Simulation summary

According to PET-MAD-S 1.6 (machine-learned potential), Ti₈CN₃ (space group C222, No. 21) (+2% (001) biaxial strain) has an E_strain of 9.586 meV per atom and a mean biaxial stress (tension positive) of 5.930 GPa.
At the PET-OMat-S (machine-learned potential) level, Cd2Hg3Se2Te3 (space group Imm2) (+3% biaxial strain in the (001) plane, other dimensions held) shows an E_strain of 13.95 meV per atom and a mean biaxial stress (tension positive) of 2.031 GPa.
According to GFN1-xTB (tight binding), WSSe (space group Cm, No. 8) (-1.6% (100) biaxial strain) has an E_strain of 6.452 meV per atom and a mean biaxial stress (tension positive) of -3.719 GPa.
According to MACE-MPA-0 (machine-learned potential), BaTiO3 (space group Amm2) (-4.5% biaxial strain in the (010) plane) has an E_strain of 58.18 meV per atom and a mean biaxial stress (tension positive) of -17.10 GPa.
According to LDA, HfSeS (space group P-3m1, No. 164) (+1.5% (0001) biaxial strain) has an E_strain of 3.867 meV per atom and a mean biaxial stress (tension positive) of 2.026 GPa.
According to PET-OMat-S (machine-learned potential), Ba₃SrNb₂O₉ (space group P6₃/mmc, No. 194) (-1.5% strain applied along the [1-100] axis) has an E_strain of 1.419 meV per atom and a uniaxial stress (tension positive) of -1.774 GPa.
According to rev-vdW-DF2, WMoS₂Se₂ (space group Pm, No. 6) (+2% (001) biaxial strain) has an E_strain of 11.04 meV per atom and a mean biaxial stress (tension positive) of 4.589 GPa.
At the PBE level, c-boron nitride (+1.5% (111) biaxial strain) shows an E_strain of 8.141 meV per atom and a mean biaxial stress (tension positive) of 14.43 GPa.
At the PET-OMAD-S (machine-learned potential) level, GaSc₅N₆ (space group Amm2, No. 38) (-1.5% (001) biaxial strain) shows an E_strain of 4.758 meV per atom and a mean biaxial stress (tension positive) of -4.024 GPa.
At the PBEsol level, Pb₂AsTaO₆ (space group Amm2, No. 38) (+2% strain applied along the [001] axis) shows an E_strain of 0.773 meV per atom and a uniaxial stress (tension positive) of 1.130 GPa.
According to PBE, Ta₂O₅ (tantalum pentoxide) (space group Cmmm, No. 65) (-2% strain applied along the [010] axis) has an E_strain of 4.897 meV per atom and a uniaxial stress (tension positive) of -5.413 GPa.
At the SevenNet-l3i5 (machine-learned potential) level, Ta4C5 (space group I4/m) (+2% biaxial strain in the (001) plane, other dimensions held) shows an E_strain of 17.15 meV per atom and a mean biaxial stress (tension positive) of 10.44 GPa.
According to r2SCAN, a sheet of In6TeSSe4 (+1.6% uniaxial strain in its plane, at right angles to a shortest lattice vector) has an E_strain of 1.409 meV per atom and a 2D uniaxial stress σ (positive in tension) of 0.818 N/m.
According to LDA, GaAlP₂ (space group R3m, No. 160) (-1.2% (0001) biaxial strain) has an E_strain of 3.681 meV per atom and a mean biaxial stress (tension positive) of -2.518 GPa.
At the PBE+D3 level, 2H-gold (-0.8% (11-20) biaxial strain) (remark: doubtful) shows an E_strain of -0.412 meV per atom.
According to PET-OMAD-S (machine-learned potential), zinc-blende aluminum phosphide (space group F-43m, No. 216) (-0.8% strain applied along the [110] axis) has an E_strain of 0.527 meV per atom and a uniaxial stress (tension positive) of -0.982 GPa.
At the PET-MAD-S 1.6 (machine-learned potential) level, Ba₂SnPbO₆ (space group P4/mmm, No. 123) (-2% (100) biaxial strain) shows an E_strain of 11.73 meV per atom and a mean biaxial stress (tension positive) of -6.481 GPa.
According to PBE, CrSi₂ (chromium disilicide) (space group P6₄22, No. 181) (-2.25% (0001) biaxial strain) has an E_strain of 17.44 meV per atom and a mean biaxial stress (tension positive) of -10.58 GPa.
According to SevenNet-0 (machine-learned potential), an isolated sheet of BiInSe₃ (in-plane uniaxial ε = +3.6%, ⊥ shortest lattice translation, other dimensions kept constant) has an E_strain of 6.667 meV per atom and a 2D uniaxial stress σ (positive in tension) of 1.948 N/m.
According to PBEsol, KLaTi₂O₆ (space group Amm2, No. 38) (+1% strain applied along the [100] axis) has an E_strain of 0.939 meV per atom and a uniaxial stress (tension positive) of 2.655 GPa.
At the PBEsol level, FeCrSiGe (space group P2₁, No. 4) (+1% biaxial (100) strain at constant perpendicular cell length) (remark: doubtful) shows an E_strain of 3.124 meV per atom.
According to MACE-MPA-0 (machine-learned potential), Li₇TaO₆ (space group R3, No. 146) (-0.5% strain applied along the [0001] axis) has an E_strain of 0.104 meV per atom and a uniaxial stress (tension positive) of -0.694 GPa.
According to MACE-MPA-0 (machine-learned potential), CoRuGeSi (space group P4mm) (-3% biaxial strain in the (110) plane, other dimensions held) has an E_strain of 34.27 meV per atom and a mean biaxial stress (tension positive) of -15.46 GPa.
At the PBEsol level, InGaPAs (space group P3m1) (+1.2% biaxial strain in the (0001) plane) shows an E_strain of 2.873 meV per atom and a mean biaxial stress (tension positive) of 1.612 GPa.
At the PBEsol level, Sn₂Ge₃SiN₈ (space group C2/m, No. 12) (+1.6% strain applied along the [100] axis) shows an E_strain of 3.189 meV per atom and a uniaxial stress (tension positive) of 6.096 GPa.
At the SevenNet-0+D3(BJ) (machine-learned potential) level, LaYAlGaO₆ (space group R3, No. 146) (-3% (0001) biaxial strain) shows an E_strain of 24.55 meV per atom and a mean biaxial stress (tension positive) of -12.06 GPa.
At the PET-OMAD-S (machine-learned potential) level, Pt₄Zn₃Ga₃ (space group P2/m, No. 10) (+2.4% biaxial (001) strain at constant perpendicular cell length) shows an E_strain of 17.59 meV per atom and a mean biaxial stress (tension positive) of 6.871 GPa.
At the PET-MAD-S 1.6+D3(BJ) (machine-learned potential) level, PbSi₂C₃ (space group Imm2, No. 44) (+2.4% uniaxial deformation along [010], cell otherwise fixed) shows an E_strain of 8.712 meV per atom and a uniaxial stress (tension positive) of 9.080 GPa.
At the PBE level, In₃Ga₂Al₃N₈ (space group P3m1, No. 156) (+2.4% strain applied along the [11-20] axis) shows an E_strain of 4.687 meV per atom and a uniaxial stress (tension positive) of 4.874 GPa.
According to PBE, an isolated sheet of Bi₅SbS₉ (biaxial strain ε∥ = +3%) has an E_strain of 12.39 meV per atom and an average in-plane stress σ2D (+ tensile, − compressive) of 2.296 N/m.
At the PET-MAD-S 1.6 (machine-learned potential) level, Ta3Ru5B2 (space group P4/mbm) (-2.4% uniaxial strain along [110]) shows an E_strain of 9.216 meV per atom and a uniaxial stress (tension positive) of -9.174 GPa.
According to PET-OMat-S (machine-learned potential), Sc₃In₂AlN₆ (space group C2/m, No. 12) (-1.5% (001) biaxial strain) has an E_strain of 6.741 meV per atom and a mean biaxial stress (tension positive) of -6.298 GPa.